an additional S atom in a-Ta2N (in one cell, at the highest saddle of the easiest endless path, with nearby atoms Ta 2.25, Ta 2.34, Ta 2.38, Ta 2.44, Ta 2.53, Ta 2.78 Å away, without zero-point energy) was studied in PBEsol on rescaled r2SCAN geometries (remark: not checked against measurements; an unconverged hop may be higher; for H in metallic glasses such barriers are mostly above the measured ones; a learned potential made the glass), where its activation energy for permeation per atom relative to triplet S2 gas equals 0.34 eV.